Calculated properties

DFT-r2SCAN gives TiMo3W2PtIr (Pm, no. 6) a mean distance from the Ir site to its 12 nearest neighbours of 2.783 Å. DFT-PBEsol predicts that Mn8Ge (I4/mmm) (on the lattice of Co8Ge) has a mean distance to the nearest neighbour of 2.352 Å and a mean distance from the Mn site to its 12 nearest neighbours of 2.459 Å. WC predicts that beta-brass (CuZn) (Pm-3m, no. 221) has a density of states within about 0.2 eV of the Fermi level of 0.245 states/eV per atom and a mean Fermi velocity of 13.56 10⁵ m/s. PET-OMat-S (machine-learned potential) gives ordered CsRbAgP0.5As0.5 (Pm, no. 6) a formation energy of -0.3 eV/atom.